First-principles data

1. Au3GaSi (space group Cmcm): r2SCAN resistivity times mean free path along worst axis 35.5 ×10⁻¹⁶ Ω m²
2. Y3ScAg4 (space group P4/mmm): r2SCAN resistivity times mean free path along worst axis 16.6 ×10⁻¹⁶ Ω m²
3. HfCrAl4 (space group Pmma): r2SCAN resistivity times mean free path along worst axis 40.7 ×10⁻¹⁶ Ω m²
4. Sr2AgZn3Sn4 (space group P-4m2): r2SCAN resistivity times mean free path along worst axis 56.5 ×10⁻¹⁶ Ω m²